Simulation summary

cubic columbium carbide, ε_[111] = +2.25%, uniaxial by BEEF-vdW => minimum optical phonon frequency ω$_{min}$ at the Γ point (imaginary modes negative) 498.8 cm⁻¹
As$_4$Cd$_2$SiSn (I-42m) by r²SCAN => minimum optical phonon frequency ω$_{min}$ at the Γ point (imaginary modes negative) 49.37 cm⁻¹
Cu$_2$Ge (Fm-3m) by r²SCAN => minimum optical phonon frequency ω$_{min}$ at the Γ point (imaginary modes negative) 143.9 cm⁻¹
beta′-molybdic anhydride (P2$_1$/c), -1% equibiaxial strain in (001) by r²SCAN => minimum optical phonon frequency ω$_{min}$ at the Γ point (imaginary modes negative) 62.18 cm⁻¹, average high-frequency dielectric constant 5.478, long-wavelength index of refraction (isotropic average) 2.340; vs experimental value: unstrained MoO3 (Pnma): electronic permittivity 5.31, refractive index 2.3
BiS$_2$ (bismuth disulfide) (C2/m) by rVV10 => minimum optical phonon frequency ω$_{min}$ at the Γ point (imaginary modes negative) 23.43 cm⁻¹
AuIn$_3$Ti$_4$ (P4/mmm) by PBEsol => minimum optical phonon frequency ω$_{min}$ at the Γ point (imaginary modes negative) 57.29 cm⁻¹, phonon resistivity ρ$_{ph}$ perpendicular to c at T = 300 K 21.73 micro-ohm cm, ρ$_c$ (phonon-limited, 300 K) 54.17 micro-ohm cm, mean free path l$_e$ of conduction electrons at 300 K 5.660 nm
CoB (Pnma) by BEEF-vdW => minimum optical phonon frequency ω$_{min}$ at the Γ point (imaginary modes negative) 201.0 cm⁻¹
AcHNaSb (P-6m2), uniaxial [0001] strain of +2%, laterally clamped by r²SCAN => minimum optical phonon frequency ω$_{min}$ at the Γ point (imaginary modes negative) 60.17 cm⁻¹
AlN$_4$Sc$_2$Y (R-3m), -1.6% equibiaxial strain in (10-10) by PET-OMat-S (machine-learned potential) => minimum optical phonon frequency ω$_{min}$ at the Γ point (imaginary modes negative) 133.4 cm⁻¹
GaMnNi (I4mm) by PBEsol => minimum optical phonon frequency ω$_{min}$ at the Γ point (imaginary modes negative) 190.6 cm⁻¹
Ag$_2$As$_3$CuSr$_3$ (R32), under biaxial strain of -3% in the (10-10) plane, other dimensions fixed by PET-OMAD-S (machine-learned potential) => minimum optical phonon frequency ω$_{min}$ at the Γ point (imaginary modes negative) 61.53 cm⁻¹
D022-GaMn$_3$ (I4/mmm), uniaxial [001] strain of +2%, laterally clamped by PET-OMat-S (machine-learned potential) => minimum optical phonon frequency ω$_{min}$ at the Γ point (imaginary modes negative) 179.6 cm⁻¹
Mg2Sc6N (Fm-3m) by MACE-MPA-0 (machine-learned potential) => minimum optical phonon frequency ω$_{min}$ at the Γ point (imaginary modes negative) 45.28 cm⁻¹
P$_2$ScY$_2$Zr (Immm), -1.6% equibiaxial strain in (001) by PBEsol => minimum optical phonon frequency ω$_{min}$ at the Γ point (imaginary modes negative) 125.5 cm⁻¹
monoclinic disilver carbonate, under biaxial strain of +1.5% in the (010) plane, other dimensions fixed by PBEsol => minimum optical phonon frequency ω$_{min}$ at the Γ point (imaginary modes negative) 12.89 cm⁻¹
CoIr$_3$Sb$_4$Te$_4$ (R3), -1.2% equibiaxial strain in (0001) by PET-OMat-S (machine-learned potential) => minimum optical phonon frequency ω$_{min}$ at the Γ point (imaginary modes negative) 86.10 cm⁻¹